Calculated properties

According to self-consistent phonons (a learned potential corrected by r2SCAN, on DFT's structure as the potential relaxed it when warm), CuAu₂AsO₄ (space group P1, No. 1) (remark: relaxed again to an a axis 8% shorter than its try's) has a dynamical stabilization temperature (SCPH, r2SCAN-corrected potential) of 0.0 K, an anharmonicity measure σ^A at room temperature without zero-point motion (SCPH, r2SCAN-corrected potential) of 0.26, a static frequency of the softest cell-doubling mode at room temperature (SCPH, r2SCAN-corrected potential) of 22 cm-1, a static frequency of the lowest-lying zone-centre optic mode at room temperature by SCPH with an interatomic potential corrected to the r2SCAN level of 51 cm-1, a static frequency of the softest zone-centre optic mode, when that mode is polar, from SCPH at room temperature using an r²SCAN-corrected interatomic potential of 51 cm-1 and a lowest static phonon frequency in the supercell at room temperature (SCPH, r2SCAN-corrected potential) of 19 cm-1.

According to self-consistent phonons (a learned potential corrected by r2SCAN, on DFT's structure as the potential relaxed it when warm), Ti₂ON₂ (space group P1, No. 1) has a dynamical stabilization temperature (SCPH, r2SCAN-corrected potential) of 0.0 K, an anharmonicity measure σ^A at room temperature without zero-point motion (SCPH, r2SCAN-corrected potential) of 0.22, a static frequency of the softest cell-doubling mode at room temperature (SCPH, r2SCAN-corrected potential) of 105 cm-1, a static frequency of the lowest-lying zone-centre optic mode at room temperature by SCPH with an interatomic potential corrected to the r2SCAN level of 149 cm-1, a static frequency of the softest zone-centre optic mode, when that mode is polar, from SCPH at room temperature using an r²SCAN-corrected interatomic potential of 149 cm-1 and a lowest static phonon frequency in the supercell at room temperature (SCPH, r2SCAN-corrected potential) of 105 cm-1.